DFT results

At the r2SCAN meta-GGA level, an O atom (bonded to 2 Ga and 1 Zn; 2.91 Å from the defect) at an O vacancy holding one H (charge -1; as H on metal; the missing O was bonded to 1 Ga and 3 Zn; nearest metals Zn at 1.7 Å, Zn at 1.8 Å, Zn at 2.3 Å, Ga at 2.8 Å and In at 3.5 Å) in a-InGaZnO (In:Ga:Zn = 1:2:1) (remark: such values missed their lab check; a learned potential made the glass; metals trap two of the electrons, and in HSE06 such forms are almost never as stable as charge +1) shows an oxygen-17 quadrupolar coupling C_Q of 5.18 MHz and a η (EFG) of 0.51.